According to DFT-r2SCAN, La₂NiGa₈ (P4/mmm) has a NN Ni–Ga separation of 2.53 angstrom, a first-neighbor distance r(Ga–Ga) of 2.56 angstrom and a NN La–Ga separation of 3.09 angstrom.

According to r2SCAN+rVV10, Ba2ZnSbAs (P21/m) has a density of states effective mass for electrons of 0.89 m_0, an effective density of states in the conduction band at 300 K of 2.1e+19 cm⁻³, an energy separation between the two lowest conduction bands of 0.00 eV, a hole effective mass m_h* of 0.25 m_0, a valence-band density-of-states effective mass of 0.42 m_0 and a VB effective density of states at 300 K of 6.8e+18 cm⁻³.

At the r2SCAN+rVV10 level, Rb5LiO2Se (P4/mmm) shows a valence-band separation E_v1 − E_v2 of 0.00 eV.

According to r2SCAN+rVV10, CaGd2Te4 (P2/m) has a heat of formation of -1.7 eV/atom.